Relaxed structures from a DFT study of Si at the Σ11 (113)[1-10] symmetric tilt grain boundary in bcc W

They can include metastable forms and reference structures, such as a clean host or a free molecule. Learned potentials proposed many of the starting structures, and made any amorphous part.

A bicrystal and its third vector (SiW167), relaxed in r2SCAN:
168
Lattice="6.7224 7.4319 -0.0015 -6.7224 7.4319 -0.0015 0 -0.0055 27.351" pbc="T T T"
W -1.122 1.736 0.191
W -3.362 9.173 0.171
W 1.121 9.168 0.19
W -3.362 6.443 1.227
W 1.119 6.444 1.224
W 5.602 6.444 1.226
W -3.362 3.722 1.439
W 1.12 3.722 1.436
W -1.121 11.154 1.436
W -5.602 8.536 2.074
W -1.122 8.536 2.076
W 3.361 8.536 2.075
W -1.121 5.738 2.523
W 3.361 5.738 2.525
W 1.12 13.17 2.523
W -1.121 3.066 2.873
W -3.362 10.497 2.87
W 1.119 10.498 2.872
W -3.362 7.818 3.457
W 1.12 7.819 3.457
W 5.602 7.819 3.457
W -3.362 5.063 3.93
W 1.12 5.062 3.927
W -1.121 12.494 3.927
W 1.12 2.404 4.375
W -1.121 9.836 4.375
W 3.361 9.837 4.376
W -5.602 7.116 4.885
W -1.121 7.116 4.883
W 3.361 7.117 4.882
W -1.121 4.411 5.339
W 3.361 4.409 5.34
W 1.12 11.842 5.339
W -1.121 1.733 5.816
W -3.362 9.163 5.814
W 1.12 9.165 5.814
W 1.119 6.449 6.287
W 5.602 6.449 6.288
W -3.362 6.45 6.294
W 1.12 3.745 6.779
W -3.362 3.751 6.782
W -1.121 11.177 6.779
W -5.602 8.48 7.255
W -1.122 8.48 7.257
W 3.361 8.481 7.256
W -1.123 5.763 7.742
W 3.361 5.76 7.735
W 1.122 13.194 7.742
W -1.121 3.086 8.216
W -3.362 10.511 8.223
W 1.12 10.518 8.214
W -3.362 7.813 8.666
W 1.117 7.815 8.661
W 5.604 7.815 8.661
W -3.362 5.097 9.184
W 1.12 5.088 9.164
W -1.122 12.52 9.164
W 1.122 2.434 9.64
W -1.123 9.866 9.64
W 3.361 9.879 9.63
W -5.596 7.098 10.076
W -1.128 7.098 10.074
W 3.361 7.106 10.069
W -1.118 4.436 10.717
W 3.361 4.427 10.71
W 1.116 11.868 10.717
W -1.116 1.756 11.024
W -3.362 9.175 11.046
W 1.114 9.188 11.022
W 1.129 6.374 11.433
W 5.592 6.374 11.435
W -3.362 6.404 11.52
W -3.362 3.786 12.142
W 1.119 3.771 12.146
W -1.12 11.203 12.146
W -5.583 8.424 12.307
W -1.14 8.424 12.309
W 3.361 8.454 12.295
W -1.123 3.036 13.63
W 1.122 7.699 13.585
W 5.599 7.699 13.585
Si -3.362 7.806 13.588
W -3.362 10.449 13.62
W 1.121 10.468 13.628
W 3.361 5.686 13.797
W -1.25 5.754 13.882
W 1.248 13.186 13.883
W -5.585 8.41 14.882
W -1.138 8.41 14.884
W 3.361 8.428 14.895
W 1.118 3.728 15.091
W 3.361 11.137 15.105
W -1.119 11.16 15.091
W -3.362 6.342 15.647
W 1.119 6.334 15.733
W 5.602 6.334 15.735
W -1.115 1.697 16.19
W -3.362 9.116 16.154
W 1.114 9.129 16.188
W -1.121 4.371 16.529
W 3.361 4.374 16.531
W 1.12 11.803 16.529
W -5.596 7.044 17.113
W -1.128 7.044 17.112
W 3.361 7.048 17.117
W 1.121 2.373 17.577
W -1.122 9.805 17.577
W 3.361 9.808 17.593
W -3.362 5.031 18.029
W 1.12 5.03 18.033
W -1.122 12.462 18.033
W -3.362 7.751 18.529
W 1.116 7.751 18.537
W 5.605 7.751 18.537
W -1.122 3.027 18.998
W -3.362 10.454 18.98
W 1.12 10.459 18.997
W -1.123 5.706 19.463
W 3.361 5.705 19.47
W 1.122 13.138 19.463
W -5.601 8.419 19.941
W -1.123 8.419 19.942
W 3.361 8.418 19.946
W 1.121 3.69 20.43
W -1.122 11.122 20.43
W 3.361 11.126 20.433
W -3.362 6.388 20.909
W 1.118 6.387 20.911
W 5.603 6.387 20.913
W -1.12 1.675 21.392
W -3.362 9.106 21.389
W 1.119 9.107 21.391
W -1.121 4.352 21.87
W 3.361 4.351 21.87
W 1.12 11.784 21.87
W -5.602 7.053 22.318
W -1.122 7.053 22.317
W 3.361 7.053 22.32
W 1.12 2.346 22.824
W -1.122 9.778 22.824
W 3.361 9.777 22.825
W -3.362 5 23.289
W 1.12 4.997 23.289
W -1.121 12.429 23.289
W -3.362 7.763 23.724
W 1.119 7.765 23.728
W 5.602 7.765 23.728
W -1.121 3.009 24.376
W -3.362 10.44 24.373
W 1.119 10.441 24.375
W -1.121 5.682 24.686
W 3.361 5.682 24.687
W 1.12 13.114 24.686
W -5.602 8.495 25.097
W -1.121 8.495 25.098
W 3.361 8.495 25.098
W 1.119 3.669 25.816
W -1.12 11.101 25.816
W 3.361 11.099 25.816
W -3.362 6.422 25.965
W 1.119 6.423 25.962
W 5.602 6.423 25.964
W -1.121 4.407 27.305
W 3.361 4.41 27.306
W -5.601 7.186 27.263
W -1.123 7.186 27.262
W 3.361 7.183 27.262
W 1.12 11.839 27.305

A bicrystal and its third vector (SiW55), relaxed in r2SCAN:
56
Lattice="4.4816 0 0 -2.2408 7.4319 -0.0014 -0.0001 -0.005 27.2294" pbc="T T T"
W 3.361 1.726 0.201
W 1.121 6.439 1.225
W 1.121 3.719 1.438
W 1.121 1.103 2.073
W -1.12 5.737 2.527
W 3.362 3.066 2.877
W 3.362 0.385 3.46
W 1.121 5.062 3.93
W 1.121 2.403 4.377
W -1.12 7.114 4.882
W -1.12 4.408 5.342
W 3.361 1.729 5.819
W 1.121 6.447 6.292
W 1.121 3.746 6.782
W 1.121 1.044 7.254
W -1.12 5.761 7.744
W 3.362 3.08 8.221
W 3.361 0.377 8.666
W 1.121 5.095 9.179
W 1.121 2.442 9.632
W -1.12 7.092 10.071
W -1.12 4.442 10.708
W 3.361 1.749 11.03
W 1.121 6.403 11.504
W 1.121 3.799 12.119
W 1.121 0.997 12.273
Si 3.361 0.435 13.522
W 3.361 3.037 13.567
W -1.12 5.793 13.825
W 1.12 0.965 14.803
W 1.12 3.722 14.993
W 1.121 6.335 15.516
W 3.361 1.67 16.058
W -1.12 4.361 16.423
W -1.12 7.024 16.999
W 1.12 2.366 17.47
W 1.12 5.022 17.906
W 3.361 0.303 18.408
W 3.361 3.012 18.867
W -1.12 5.696 19.341
W 1.12 0.975 19.826
W 1.12 3.682 20.312
W 1.12 6.375 20.787
W 3.361 1.662 21.266
W -1.12 4.34 21.747
W -1.12 7.042 22.198
W 1.12 2.335 22.706
W 1.12 4.99 23.169
W 3.361 0.322 23.605
W 3.361 3.002 24.252
W -1.12 5.672 24.566
W 1.12 1.057 24.977
W 1.12 3.658 25.699
W 1.12 6.416 25.843
W -1.121 7.175 27.139
W -1.12 4.402 27.186
